Computed values

Ti3O3N2 (Immm)
functional: HSE06 hybrid DFT
mean atomic volume: 12 Å³/atom

Ca3Al2Ge3O12 (Ia-3d)
functional: r2SCAN meta-GGA
calculated VBM–CBM gap: 4.4 eV
experiment: optical gap 6.0 eV (garnet, approximate, absorption edge near 210 nm, diffuse reflectance)